Computed values

Calculations on 2H-MoS2 in P63/mmc, no. 194 with r2SCAN+rVV10 yield a ΔH_f of -0.99 eV atom⁻¹. When it is measured, the formation enthalpy is -65.8 kcal/mol (298 K, crystalline, fluorine bomb calorimetry).
With r2SCAN, for its lowest face, we obtain for Li4AlSbO6 in C2 a surface energy γ of 1.00 J m⁻² and an ionisation potential (IP) of the facet of 4.65 eV.
With HSE, we obtain for La4Al2O9 in P21/c, no. 14 a net magnetic moment μ of 0.00 μ_B/atom.
Calculations on PuRuB2 in Pnma, no. 62 with r²SCAN yield a net magnetic moment μ of 1.07 μ_B/atom.
With r²SCAN, we obtain for Sc2Ni in Fd-3m, no. 227 a volume of 18.3 Å³/atom.
With r²SCAN, we obtain for CdIn2Se4 in I-42m a bulk modulus K of 32 GPa.
With r2SCAN+rVV10, we obtain for the neutral magnesium vacancy (VMg) in half-Heusler LiMgSb a vacancy-induced change in total magnetic moment of 0.00 μ_B.
With r²SCAN, we obtain for a (010)-oriented surface of Ba3Zn3Ga2 in Cmcm, no. 63 an adsorption energy of the undissociated N2 molecule with the r²SCAN meta-GGA of -0.92 eV.
With r2SCANh, we obtain for NaAg23(PO4)8 in I-4 a volume of 13.6 Å³/atom.
With r2SCAN+rVV10, we obtain for Th3RuTe2 in C2/m, no. 12 a mass per unit volume of 9.57 g/cm^3, an energy relative to competing phases of -6 meV atom⁻¹, a cohesive energy per atom of 6.17 eV atom⁻¹ and a density of states at the Fermi level of 0.77 per eV per atom.
With G₀W₀@r2SCAN, we obtain for TlPt2S3 in P-3m1 a one-shot GW band gap of 1.33 eV.
Calculations on a (001)-oriented surface of LaPt2Al2 in I4/mmm, no. 139 (slab: large) with the study of adsorption in BEEF-vdW (on RPBE's structures) yield a BEEF-vdW uncertainty in the adsorption energy of CO of 0.14 eV.
With r²SCAN, we obtain for the (310) surface of NbNi4 in I4/m (no spin) a vacuum work function of 4.56 eV.
Calculations on the hydrogen interstitial (H_i) in Pd7B3 in P63mc, no. 186 with r²SCAN yield an E_b of one added H atom of -0.15 eV, an effective volume of one added hydrogen atom of 3.4 Å³ and a Δμ_tot of the cell upon incorporation of a single H atom of 0.00 μ_B.
Calculations on a (111)-oriented surface of AuSi in Pnma, no. 62 with r2SCAN+rVV10 (remark: perhaps lowered by a distortion) yield a surface energy γ of 0.91 J m⁻².
With r²SCAN, we obtain for the (100) surface of BaMg9Ag2 in I41/amd a surface energy γ of 0.79 J m⁻².